Within transition-state theory on PBEsol with r2SCAN+rVV10's prefactor, Rh/Ag(111) (single adatom, B step, triangular microfacet) (remark: the same calculation in r2SCAN+rVV10 missed its lab check on barriers; the adatom is metastable, as it's lower once it enters or rearranges the surface; the prefactor is assumed, and may be tenfold off; only a scale, as the barrier is under 3 kT) is found to have a single-path rate of adatom descent at the step via atomic exchange at 25 °C of 1.5e+12 s⁻¹, a single-path rate of adatom descent at the step via atomic exchange at 100 °C of 1.6e+12 s⁻¹, a single-path rate of adatom descent at the step via atomic exchange at 250 °C of 1.7e+12 s⁻¹ and a single-path rate of adatom descent at the step via atomic exchange at 400 °C of 1.8e+12 s⁻¹. Within transition-state theory on RPBE with PBEsol's prefactor, a lone Sb adatom at a square-microfaceted A step on Rh(111) (remark: the same calculation in r2SCAN+rVV10 missed its lab check on barriers; the prefactor is assumed, and may be tenfold off) is found to have a single-path rate of adatom descent at the step via atomic exchange at 25 °C of 350 s⁻¹, a single-path rate of adatom descent at the step via atomic exchange at 100 °C of 32000 s⁻¹, a single-path rate of adatom descent at the step via atomic exchange at 250 °C of 5.5e+06 s⁻¹ and a single-path rate of adatom descent at the step via atomic exchange at 400 °C of 9.5e+07 s⁻¹.